Calculated properties

the reaction Ir(acac)3* → Ir(acac)2* + acac* on Ir(211) precovered with 5.5 NH per nm², 1.82 nm² cell, acac: acetylacetonate | rev-vdW-DF2 (remark: the layer rearranges into a higher form than its reference, and a lower one may exist; the search may have missed a lower arrangement of the layer; DFT didn't follow the whole path) | stretched Ir-O bond length in the TS geometry (bond breaking): 2.74 Å | ν_imag of the transition state (magnitude, slab frozen): 91 1/cm | Bader charge on the adsorbate in the transition state (net): -0.25 e | zero-point energy correction to the forward activation energy: -0.09 eV